Calculated properties

formula	space group	case	theory	remark	result
amorphous sp²-bonded BN	-	reaction B-N + H2S → B-SH + H-N of one molecule with one B-N bond, at one 1.41 Å bond picked for a low transition state, with the attacked B bonded to 3 N, and the leaving N to 3 B at angles of 112° and 123° to the bond	PBE0-D3(BJ) on r2SCAN+rVV10 geometries	the glass is a bond-switching model; the attacked bond doesn't fully break	calculated product-state energy gap of the cell at the Gamma point 4.06 eV
HfSiO4	I41/amd	Al on Si's site next to Ti on Hf's site, charge -1, Cs symmetry, local vibrational mode: the highest of 2, in a phonon gap	HSE06 at r2SCAN's lattice	its lab check passed, but had no case like this	harmonic vibrational frequency 820 1/cm
ZrSiO4	I41/amd	P on Si's site next to interstitial H, charge -1, spin 1/2, about C1 symmetry, nucleus: O with 1 Si at 1.61 Å and 2 Zr at 2.19 to 2.23 Å, 2.23 Å from the atom with the most spin	r2SCAN on HSE06 geometries	this charge is never the stable one; in a test radical the isotropic part was over 25% off the all-electron value	¹⁷O isotropic hyperfine coupling constant 2.28 MHz; ¹⁷O anisotropic hfi parameter (A∥ − a)/2 -0.85 MHz
wurtzite gallium nitride	-	Ca on the Ga site paired with Fe on the Ga site, charge +1, spin 5/2, about Cs symmetry, nucleus: Fe with 4 N at 1.83 to 1.94 Å, part of the defect and with the most spin	r2SCAN on HSE06 geometries	transition-metal guests' couplings missed their lab check; the ground state is unsure; the orbital term is left out, and may be large	⁵⁷Fe isotropic HFC constant -7.89 MHz; ⁵⁷Fe dipolar hyperfine parameter A_dip (A∥ = A_iso + 2A_dip) -1.29 MHz
β-Si₃N₄(0001) surface terminated with 6.0 OH and 6.0 NH per nm²	-	gain peak (mostly the N-H stretch of hydrogen-bonded NH bonded to two Si) in the infrared difference spectrum (after less before, reacting groups only, field normal to the surface, 20 cm-1 line width) of the step O-H* + HfCl4 → O-HfCl3* + HCl, in-plane cell area of 1.5 nm²	r2SCAN+rVV10	not checked against measurements; the product may have lower forms	IR band strength gained per cell, quoted for a single line with the same peak height 27 km/mol
niobium replacing one host atom in the outermost plane of the titanium (0001) surface	-	-	RPBE on rescaled rev-vdW-DF2 geometries	the same calculation in rev-vdW-DF2 missed its lab check on pure metals; magnetic, but relaxed without spin; reference state: magnetic, but relaxed without spin	segregation energy relative to the equivalent site 4.5 Å below the surface (negative if this site is favored) 0.01 eV
α-cristobalite SiO2(101) with 4.9 single silanols per nm²	-	reaction Ge-O-H* + ZnEt2 → Ge-O-ZnEt* + C2H6 (next cycle's ligand exchange; following O-H* + GeCl4 → O-GeCl3* + HCl and then O-GeCl3* + H2O → O-GeCl2(OH)* + HCl and then O-GeCl2(OH)* + H2O → O-GeCl(OH)2* + HCl and then O-GeCl(OH)2* + H2O → O-Ge(OH)3* + HCl; the grafted Ge is bonded to one O of the surface), 1.63 nm² cell	RPBE//r2SCAN+rVV10	not checked against measurements	adsorption energy prior to reaction (negative values indicate binding) 0.51 eV; E(separated products) − E(separated reactants) at the best site found -0.80 eV
amorphous In-Ga-Zn oxide (In:Ga:Zn = 1:3:2)	-	O atom (bonded to 2 Ga and 1 Zn; 3.95 Å from the defect) at an O vacancy with one H 3.8 Å away (charge -1; as H on metal; the missing O was bonded to 3 Ga; the metals nearest to the vacant site are Ga at 1.4 Å, In at 2.1 Å, Zn at 2.4 Å, Ga at 3.3 Å and Ga at 3.4 Å)	r²SCAN	not checked against measurements; a learned potential made the glass; metals trap two of the electrons, and in HSE06 such forms are almost never as stable as charge +1; without the cell's charged background, about 0.2 eV higher per unit of positive charge; with the core hole its sign may differ	initial-state O 1s core-level shift (CLS) from the mean O binding energy in the defect-free film -0.34 eV; initial-state O 1s core-level binding energy shift relative to the same atom in the defect-free structure -0.61 eV